{"compound": "reaction Ru(CH2CHCHCH2)(PhEt)* → Ru(PhEt)* + CH2CHCHCH2* on Ru(0001)", "system": "PhEt: ethylbenzene", "method": "rev-vdW-DF2", "remark": "this method missed its lab check; DFT didn't follow the whole path", "transition-state energy relative to the adsorbed reactant [eV]": 0.51, "transition-state energy relative to the gas-phase reactant [eV]": -2.87}